{"compound": "GaLaZn", "space_group": "No. 74", "method": "rev-vdW-DF2", "remark": "doubtful: it includes the strain energy of another functional's geometry", "energy relative to the Imm2 structure [meV/atom]": 71.01}
{"compound": "Cu3VSe4", "space_group": "Pmn21", "method": "MACE-MPA-0 (machine-learned potential)", "energy relative to the Imm2 structure [meV/atom]": 16.56}